HISS gives CdYZn4 [P6/mmm, No. 191] (lattice parameters set to MgYZn4 values) a computed band gap of 0.00 eV.